Calculated properties

- PtRu3 (space group Pm-3m): r2SCAN (remark: without LO-TO splitting) highest optical phonon frequency at Γ 187 cm^-1
- MnAu2 (space group I4/mmm): MACE-MPA-0 (machine-learned potential) (remark: without LO-TO splitting) highest optical phonon frequency at Γ 160 cm^-1
- YZnGa (space group P63mc): HSE12 C33 129.3 GPa, C44 79.42 GPa, polycrystalline Poisson's ratio ν (Hill average) 0.168, longitudinal acoustic velocity (polycrystalline average) 5.216 km s⁻¹, polycrystalline shear wave velocity 3.294 km s⁻¹, Debye temperature from elastic constants 396.2 K
- Mg2Pb2SnS5 (space group R3m), +2.4% uniaxial strain along [0001]: r2SCAN atomic volume 23 Å³/atom
- SrMoF6 (space group C2/m), +1.5% biaxial strain in the (100) plane, other dimensions held: LDA D(E) averaged from about 0.2 eV below to about 0.2 eV above EF 0.925 states/eV per atom, spin polarization around the Fermi energy 100 %, largest on-site spin moment 1.526 μB
- RaS2 (space group C2/c), -0.8% biaxial strain in the (001) plane: r2SCAN theoretical bandgap 2.0 eV
- W2Ru (space group P4/mmm), on the lattice of Ta2Ru: HSE06 D(E) averaged from about 0.2 eV below to about 0.2 eV above EF 0.980 states/eV per atom
- L12 PtPd3 (space group Pm-3m), -2% biaxial strain in the (001) plane: SCAN D(E) averaged from about 0.2 eV below to about 0.2 eV above EF 1.675 states/eV per atom, strain energy 6.616 meV per atom, average in-plane normal stress (+ tensile, − compressive) -4.358 GPa